First-principles data

Ga2Al5 in R-3m, Pb substituting for Al (site 2 of 3), 20% Pb / WC / density of states within about 0.4 eV of the Fermi level 0.429 states/eV per atom
CdSnAs2 in R-3m, Al substituting for Sn, 1 in 7 / r2SCAN / density of states within about 0.4 eV of the Fermi level 0.478 states/eV per atom
monoclinic InLa6Mg in Cm, neutral lanthanum-site vacancy (V_La) (site 4 of 6), 24-atom supercell / PBE / density of states within about 0.4 eV of the Fermi level 1.411 states/eV per atom
tetragonal NiLaBN in P4/nmm, zinc on the nickel site (Zn_Ni), 1 of 8 replaced / r2SCAN / density of states within about 0.4 eV of the Fermi level 0.411 states/eV per atom